Computed values

Interstitial H in tetragonal PbTiO3 (P4mm) was studied in DFT-HSE06, where its FWHM at 300 K of the luminescence from hole capture by a centre of charge 0 equals 0.65 eV.